DFT results

Compound & Symmetry & System & Functional & Remark & Result \\
\hline
Cu$_{2}$SiSe$_{3}$ & Imm2, #44 & same cell size and shape as Cu$_{2}$SiS$_{3}$ & OFR2 & - & average DOS within approximately ±0.2 eV of the Fermi level 0.047 states/eV per atom \\
PtAu$_{4}$ & I4/m, #87 & (100) in-plane biaxial strain of -0.75% & r²SCAN & - & average DOS within approximately ±0.2 eV of the Fermi level 0.307 states/eV per atom; E$_{strain}$ 0.623 meV per atom; mean biaxial stress (tension positive) -0.811 GPa \\
Ag$_{4}$Al & Immm, #71 & - & r²SCAN & - & average DOS within approximately ±0.2 eV of the Fermi level 0.232 states/eV per atom; Voigt–Reuss–Hill shear modulus 30.09 GPa; isotropic Young's modulus in the Voigt–Reuss–Hill (VRH) scheme 82.61 GPa; isotropic Poisson ratio (VRH) 0.373; polycrystalline longitudinal elastic wave velocity v$_{l}$ 4.045 km s⁻¹; aggregate shear-wave velocity V$_{S}$ 1.823 km s⁻¹ \\
titanium monoaluminide (TiAl) & Fd$\bar{3}$m, #227 & - & r²SCAN & - & average DOS within approximately ±0.2 eV of the Fermi level 0.898 states/eV per atom; mean carrier speed at the Fermi energy 3.327 10⁵ m/s; degree of spin polarisation around E$_{F}$ -25.67 %; highest spin magnetic moment among all atomic sites 1.093 Bohr magnetons \\
Nb$_{3}$Mo$_{3}$Al$_{2}$ & R32, #155 & - & mBEEF & - & average DOS within approximately ±0.2 eV of the Fermi level 0.900 states/eV per atom \\
TaIr & I4$_{1}$/amd, #141 & - & GGA-PBEsol & - & average DOS within approximately ±0.2 eV of the Fermi level 0.577 states/eV per atom; mean carrier speed at the Fermi energy 4.751 10⁵ m/s; Voigt–Reuss–Hill shear modulus 99.61 GPa; isotropic Young's modulus in the Voigt–Reuss–Hill (VRH) scheme 268.8 GPa; C11 401.2 GPa; C12 299.7 GPa \\
Mg$_{3}$Cu$_{2}$Se$_{5}$ & R$\bar{3}$m, #166 & - & r²SCAN & - & average DOS within approximately ±0.2 eV of the Fermi level 0.721 states/eV per atom \\
Mg$_{3}$ScAg$_{4}$ & P4/mmm, #123 & - & SOGGA & - & average DOS within approximately ±0.2 eV of the Fermi level 0.463 states/eV per atom \\
Au5Ag & P-6m2 & - & HISS & - & average DOS within approximately ±0.2 eV of the Fermi level 0.245 states/eV per atom \\
SnGe$_{3}$C$_{2}$ & Cm, #8 & - & LDA & - & average DOS within approximately ±0.2 eV of the Fermi level 0.257 states/eV per atom \\
TaTi$_{2}$Al$_{4}$ & I4/mmm, #139 & - & r2SCAN+SOC & - & average DOS within approximately ±0.2 eV of the Fermi level 0.515 states/eV per atom \\
W$_{2}$NbB$_{2}$ & P4/mbm, #127 & - & HSE & - & average DOS within approximately ±0.2 eV of the Fermi level 0.380 states/eV per atom \\
Nb$_{5}$Al$_{3}$ & Cmmm, #65 & - & HISS & - & average DOS within approximately ±0.2 eV of the Fermi level 0.491 states/eV per atom \\
HfMoSn & I4/mmm, #139 & - & BLYP & - & average DOS within approximately ±0.2 eV of the Fermi level 0.806 states/eV per atom \\
Sr2Cu2HgO2Se2 & I4/mmm & - & HSE & - & average DOS within approximately ±0.2 eV of the Fermi level 0.035 states/eV per atom; Voigt–Reuss–Hill shear modulus 24.87 GPa; isotropic Young's modulus in the Voigt–Reuss–Hill (VRH) scheme 66.62 GPa; C11 140.4 GPa; C12 75.41 GPa; C13 37.72 GPa \\
ScIn3 & Fm-3m & - & LDA & - & average DOS within approximately ±0.2 eV of the Fermi level 0.777 states/eV per atom; mean carrier speed at the Fermi energy 6.050 10⁵ m/s \\
Sn$_{3}$InN & Pm$\bar{3}$m, #221 & - & HSE & - & average DOS within approximately ±0.2 eV of the Fermi level 0.412 states/eV per atom \\
Sc$_{4}$As$_{3}$Te & Cmmm, #65 & - & GGA-PBEsol & - & average DOS within approximately ±0.2 eV of the Fermi level 0.274 states/eV per atom; Voigt–Reuss–Hill shear modulus 55.47 GPa; isotropic Young's modulus in the Voigt–Reuss–Hill (VRH) scheme 137.3 GPa; isotropic Poisson ratio (VRH) 0.238; polycrystalline longitudinal elastic wave velocity v$_{l}$ 5.526 km s⁻¹; aggregate shear-wave velocity V$_{S}$ 3.240 km s⁻¹ \\
Hf$_{4}$RhIn & P4/mmm, #123 & (001) in-plane biaxial strain of +2.4% & TASK & - & average DOS within approximately ±0.2 eV of the Fermi level 0.506 states/eV per atom \\
Zr$_{2}$NbTaN$_{4}$ & Pmm2, #25 & - & r²SCAN & - & average DOS within approximately ±0.2 eV of the Fermi level 0.406 states/eV per atom \\
K₂HfRuO₆ & Fm3̄m & constrained to the K₂NbRuO₆ lattice & TPSS & doubtful: a missing or small moment may come from starting with too little spin, or none & average DOS within approximately ±0.2 eV of the Fermi level 0.496 states/eV per atom \\
TiV$_{2}$CN$_{2}$ & P3m1, #156 & - & HSE & doubtful: the cells may be in different spin or electronic states, so their differences needn't come from the stated change & average DOS within approximately ±0.2 eV of the Fermi level 0.194 states/eV per atom \\
L12 NbRu$_{3}$ & - & (111) in-plane biaxial strain of -1.6% & rMS-RPBEl & - & average DOS within approximately ±0.2 eV of the Fermi level 1.021 states/eV per atom; mean carrier speed at the Fermi energy 5.140 10⁵ m/s; E$_{strain}$ 15.26 meV per atom; mean biaxial stress (tension positive) -10.57 GPa \\
CaAg$_{2}$Ga$_{3}$ & P6/mmm, #191 & - & WC & - & average DOS within approximately ±0.2 eV of the Fermi level 0.278 states/eV per atom \\